Compound & Theory & Remark & Adsorption energy relative to the free atom (negative = bound) [eV] \\
\hline
single nitrogen atom on the (111) face of copper & r²SCAN+rVV10 & not checked against measurements & -3.424 \\
lone Mo adatom on the Ge-alloyed Ru(0001) surface, with Ge in 25% of top-layer sites & PBEsol & the same calculation in r2SCAN+rVV10 missed its lab check on metal adatoms; the added element's arrangement is assumed & -5.553 \\
a single Cl adatom on Mo(110) & r²SCAN+rVV10 & not checked against measurements & -4.565 \\